Compound, Space group, System, Method, Remark, Result
Cr7Ge, P21/m, -, DFT-r2SCAN, -, net magnetic moment μ 0.00 μ_B/atom
Ti₂SiO₆, "P4₂/mnm, No. 136", -, DFT-r2SCAN, -, theoretical density 4.27 g cm⁻³; formation energy ΔEcp relative to the most competing phases 101 meV atom⁻¹; E_coh per atom 6.58 eV/atom
ScVAsSe₂, "R3̄m, No. 166", -, r²SCAN+rVV10, -, theoretical density 5.13 g cm⁻³; formation energy ΔEcp relative to the most competing phases 110 meV atom⁻¹; E_coh per atom 4.76 eV/atom; electronic density of states at the Fermi level N(EF) 0.14 per eV per atom
Ti₂O₃ (titanium sesquioxide), "Ia3̄, No. 206", -, DFT-r2SCAN, -, highest magnetic moment on any atom 0.69 μ_B; saturation magnetization 0.43 T; unsigned degree of spin polarisation at EF 95 %; energetic preference for ferromagnetism over the lowest-lying alternative ordering 33 meV per magnetic atom
CaMnNbN₃, "Cc, No. 9", (100) face, DFT-r2SCAN, -, surface energy γ 0.99 J/m2
FeCoRhSbAs4, P1, -, r²SCAN+rVV10, -, net magnetic moment μ 0.00 μ_B/atom
AlSbO₄ (aluminium antimonate), "P4̄2₁m, No. 113", -, diffusion Monte Carlo on cohesion (with LDA's fixed nodes), -, E_coh (DMC) 5.30 eV/atom
Li₂NiO₂, "Cmc2₁, No. 36", (001) face, r²SCAN+U, may be polar, surface energy γ 0.68 J/m2